Computed values

Formula; Case; Functional; Remark; Result
SiH₂Cl/iPr-dad-covered CoSi₂(111) (Si-terminated, 0.7 iPr-dad/nm²); 1.49 nm² cell, iPr-dad: 1,4-diisopropyl-1,4-diazabutadiene; r2SCAN+rVV10//rev-vdW-DF2; the same calculation in rev-vdW-DF2 missed its lab check on clean surfaces; formation energy (against SiH4(g), HCl(g) and H2(g)) -2.08 eV
Si vacancy near the interface of HfO₂/SiO₂ on Si (110); 4.4 Å into the Si from interface 4, the lower (110) face of Si against SiO2, at a site bonded to 4 Si, Fermi level at the VBM of Si, against Si; HISS; "one site in one model; a nearby site is lower; a lower state of another sort isn't counted; a broken-symmetry spin state; not checked against measurements"; formation energy (charge 0) 4.19 eV
AlCp adsorbed on Al-terminated NiAl(100); -; optB88-vdW//rev-vdW-DF2; "the same calculation in rev-vdW-DF2 missed its lab check; an adsorbate's ring lies on the surface, and has nearly left its metal"; "formation energy (against AlCp(g)) -2.61 eV; formation energy (against Al(s), CH4(g) and H2(g)) 3.98 eV"
SiH2Cl adsorbed on Si-terminated IrSi(011) (axes b < a < c) precovered with 4.4 PF3 per nm²; A = 1.57 nm²; RPBE//rev-vdW-DF2; the same calculation in rev-vdW-DF2 missed its lab check on clean surfaces; "formation energy (against SiH4(g), HCl(g) and H2(g)) -0.03 eV; change in adsorption energy from the clean surface (positive if weaker) 1.61 eV"
SiHF₂ adsorbate on Rh(100); -; rev-vdW-DF2; this method missed its lab check; formation energy (against HF(g), SiH4(g) and H2(g)) -3.61 eV
an O vacancy near the interface of HfO2 on Ge(001); 1.2 Å into the amorphous HfO2 from interface 1, the upper (001) face of Ge against HfO2, at a site bonded to 1 Ge + 1 Hf, Fermi level at the VBM of Ge, against O2 molecules; r2SCAN; "one site in one model; not checked against measurements"; formation energy (charge 0) 2.94 eV
a Ga vacancy near the interface of Al2O3 on In0.5Ga0.5As(110); 1.0 Å into the In0.5Ga0.5As from interface 1, the upper (110) face of In0.5Ga0.5As against Al2O3, at a site bonded to 3 As + 1 O, Fermi level at the VBM of In0.5Ga0.5As, against α-Ga; HISS; "one site in one model; the defect moves or rebonds away from this site; includes a wider rearrangement of the stack; not converged with the cell's size; a hybrid's energy for a metal is a doubtful reference; not checked against measurements"; "formation energy (charge +2) 2.07 eV; formation energy (charge +1) 2.00 eV"
interstitial H near the nitrided SiO₂/4H-SiC(112̄0) interface; 2.1 Å into the amorphous SiO2 from interface 1, bonded to 1 N at charge +1, bonded to 1 Si at charge -1, Fermi level at the VBM of 4H-SiC, against H2 molecules; HSE06; "one site in one model; not checked against measurements"; formation energy (charge -1) 3.86 eV
SiHI₂ on Si-terminated C54 TiSi₂(111) with 8.8 preadsorbed Br atoms per nm²; A = 1.36 nm²; optB88-vdW//rev-vdW-DF2; "the same calculation in rev-vdW-DF2 missed its lab check on clean surfaces; the surface itself rearranges; the layer rearranges into a lower form than its reference; an adsorbed state may be short-lived; the layer has a lower arrangement that the search missed; the search may have missed a lower arrangement of the layer; may include a further rebuilding of the surface; the layer is metastable"; "formation energy (against HI(g), SiH4(g) and H2(g)) -0.69 eV; change in adsorption energy from the clean surface (positive if weaker) 1.80 eV"
HCO on the (110) surface of molybdenum precovered with 4.5 N(CH₃)₂ species per nm²; A = 1.12 nm²; r2SCAN+rVV10//rev-vdW-DF2; the same calculation in rev-vdW-DF2 missed its lab check on clean surfaces; "formation energy (against CH4(g), H2O(g) and H2(g)) 0.62 eV; change in adsorption energy from the clean surface (positive if weaker) 0.37 eV"
Ru(CO) adsorbed on Al/Ru-terminated RuAl(110); -; r2SCAN+rVV10//rev-vdW-DF2; "the same calculation in rev-vdW-DF2 missed its lab check; some starts fell apart, so it may be short-lived; the slab's lower magnetic state isn't used"; formation energy (against Ru(s), CH4(g), H2O(g) and H2(g)) 2.64 eV
AlCl₃F adsorbed on the Al-terminated Al₃Ta(110) surface pre-covered by 8.6 F nm⁻²; A = 1.4 nm²; RPBE//rev-vdW-DF2; "the same calculation in rev-vdW-DF2 missed its lab check on clean surfaces; the surface itself rearranges; an adsorbed state may be short-lived"; formation energy (against Al(s), HCl(g), HF(g) and H2(g)) -5.40 eV
interstitial O near the a-Al₂O₃/a-InGaZn₄O₇ interface; 5.1 Å into the amorphous Al2O3 from interface 1, bonded to 3 Al at charge 0, bonded to 3 Al at charge -2, Fermi level at the VBM of amorphous InGaZn4O7, against O2 molecules; HISS; "one site in one model; not converged with the cell's size; not checked against measurements"; formation energy (charge -2) 6.10 eV
RhCl adsorbed on Al/Rh-terminated RhAl(110) precovered with 7.9 CH per nm²; 1.01 nm² cell; r2SCAN+rVV10//rev-vdW-DF2; "the same calculation in rev-vdW-DF2 missed its lab check on clean surfaces; the surface itself rearranges; the search may have missed a lower arrangement of the layer"; "formation energy (against Rh(s), HCl(g) and H2(g)) -1.32 eV; change in adsorption energy from the clean surface (positive if weaker) -1.07 eV"
SiH3SiH2 adsorbed on Si-terminated Mo3Si(110) precovered with 17.7 F per nm²; 1.35 nm² cell; RPBE//rev-vdW-DF2; "the same calculation in rev-vdW-DF2 missed its lab check on clean surfaces; the surface itself rearranges; the layer rearranges into a higher form than its reference, and a lower one may exist; an adsorbed state may be short-lived"; formation energy (against SiH4(g) and H2(g)) 1.71 eV
CF₃CCHC(CF₂)O adsorbed on Al/Cu-terminated θ-CuAl₂(101); -; rev-vdW-DF2; this method missed its lab check; formation energy (against H2O(g), CH4(g), HF(g) and H2(g)) 8.05 eV
atomic hydrogen on the (211) surface of iridium precovered with 2.2 ethylcyclopentadienyl groups per square nanometer; A = 1.82 nm²; r2SCAN+rVV10//rev-vdW-DF2; the same calculation in rev-vdW-DF2 missed its lab check on clean surfaces; formation energy (against H2(g)) -0.74 eV
F_O in amorphous In-Zn oxide (In:Zn = 5:1); mean over 5 sites with 3 In around the defect's anion, Fermi level at the conduction band minimum, against ½F2 and ½O2; HSE06; "a learned potential made the glass; not checked against measurements; some sites trap no further electrons"; formation energy (charge +1) -1.58 eV
SiH₃ adsorbate on the Si-terminated (011) surface of PtSi (axis setting b < a < c) precovered with 15.8 Si atoms per nm²; A = 1.58 nm²; optB88-vdW//rev-vdW-DF2; "the same calculation in rev-vdW-DF2 missed its lab check on clean surfaces; the surface itself rearranges; the layer rearranges into a lower form than its reference; the search may have missed a lower arrangement of the layer"; "formation energy (against SiH4(g) and H2(g)) -1.02 eV; change in adsorption energy from the clean surface (positive if weaker) -0.11 eV"
CH₃NC(CH₃)N* on NiSi(010) (Ni/Si termination, cell with b < a < c); -; RPBE//rev-vdW-DF2; the same calculation in rev-vdW-DF2 missed its lab check; formation energy (against CH4(g), NH3(g) and H2(g)) 3.55 eV
Ge vacancy near the interface in a HfO₂/SiO₂/Si₀.₇₅Ge₀.₂₅(001) stack, Si₀.₇₅Ge₀.₂₅ strained to Si; 7.3 Å into the Si0.75Ge0.25 from interface 4, the lower (001) face of Si0.75Ge0.25 against SiO2, at a site bonded to 1 Ge + 3 Si, Fermi level at the VBM of Si0.75Ge0.25, against Ge; HISS; "one site in one model; a nearby site is lower; a lower state of another sort isn't counted; not checked against measurements"; formation energy (charge +2) 4.16 eV
O monovacancy near the interface of Al₂O₃-capped, In-terminated InAs(001); 0.2 Å into the InAs from interface 2, the lower cation-terminated (001) face of InAs against Al2O3, at a site bonded to 1 Al + 2 In, Fermi level at the VBM of InAs, against O2 molecules; HISS; "one site in one model; includes a wider rearrangement of the stack; not converged with the cell's size; an unsure charge correction; not checked against measurements"; formation energy (charge +2) -0.04 eV
SiH₃SiH₂ on Co/Si-terminated CoSi(100) with 1.3 iPr-amd nm⁻² preadsorbed; 1.56 nm² cell, iPr-amd: N,N'-diisopropylacetamidinate; optB88-vdW//rev-vdW-DF2; the same calculation in rev-vdW-DF2 missed its lab check on clean surfaces; formation energy (against SiH4(g) and H2(g)) -2.26 eV
an O vacancy near the interface of amorphous La2O3 on amorphous HfO2; 1.3 Å into the amorphous HfO2 from interface 1, at a site bonded to 3 Hf + 1 La, Fermi level at the VBM of amorphous La2O3, against O2 molecules; HSE06; "one site in one model; not checked against measurements"; "formation energy (charge 0) 6.42 eV; formation energy (charge -1) 10.62 eV"
Al(CH3)2 adsorbed on Al/Ir-terminated IrAl(110) precovered with 9.8 F per nm²; 1.02 nm² cell; rev-vdW-DF2; "this method missed its lab check on clean surfaces; the surface itself rearranges; an adsorbed state may be short-lived; the layer has a lower arrangement that the search missed; the search may have missed a lower arrangement of the layer; may include a further rebuilding of the surface"; formation energy (against Al(s), CH4(g) and H2(g)) -1.51 eV
SiH₃ adsorbed on Ru(0001) precovered with hexafluoroacetylacetonate at 1.3 per nm²; 1.59 nm² cell, hfac: hexafluoroacetylacetonate; optB88-vdW//rev-vdW-DF2; the same calculation in rev-vdW-DF2 missed its lab check on clean surfaces; formation energy (against SiH4(g) and H2(g)) -2.41 eV
AlH(hfac) adsorbed on Al/Cu-terminated η2-CuAl(001) (axes b < c < a); hfac: hexafluoroacetylacetonate; r2SCAN+rVV10//rev-vdW-DF2; "the same calculation in rev-vdW-DF2 missed its lab check; some starts fell apart, so it may be short-lived"; formation energy (against Al(s), H2O(g), CH4(g), HF(g) and H2(g)) 6.20 eV
interstitial O near the a-La₂O₃/a-SiO₂ interface; 3.2 Å deep in amorphous La₂O₃ measured from interface 1, +2 state with 4 La and 1 O neighbours, -2 state with 4 La neighbours, EF = E_VBM of a-La₂O₃, relative to free O₂ molecules; r2SCAN; "one site in one model; includes a wider rearrangement of the stack; its depth differs with its charge; not checked against measurements"; formation energy (charge -1) 0.91 eV
CH2CHC adsorbed on Al-terminated Ni2Al3(10-11); -; r2SCAN+rVV10//rev-vdW-DF2; the same calculation in rev-vdW-DF2 missed its lab check; formation energy (against CH4(g) and H2(g)) 2.95 eV
an O vacancy near the interface of amorphous HfO2 on amorphous In2O3; 0.6 Å into the amorphous In2O3 from interface 1, at a site bonded to 1 Hf + 2 In, Fermi level at the VBM of amorphous In2O3, against O2 molecules; r2SCAN; "one site in one model; a lower state of another sort isn't counted; a lower structure may be missing; not checked against measurements"; formation energy (charge +2) 0.03 eV
an N vacancy near the interface of SiO2 on GaN(1-100); 0.5 Å into the GaN from interface 1, at a site bonded to 3 Ga + 1 Si, Fermi level at the VBM of GaN, against N2 molecules; r2SCAN; "one site in one model; the defect moves or rebonds away from this site; includes a wider rearrangement of the stack; not checked against measurements"; formation energy (charge +3) -0.52 eV
H interstitial near the o-HfO₂(100)/a-SiO₂ interface; 4.0 Å into the orthorhombic HfO2 from interface 2, bonded to 1 O at charge +1, bonded to 3 Hf at charge -2, Fermi level at the VBM of orthorhombic HfO2, against H2 molecules; HISS; "one site in one model; the H stays a proton, with its electrons on the stack's own atoms; not checked against measurements"; formation energy (charge 0) 2.60 eV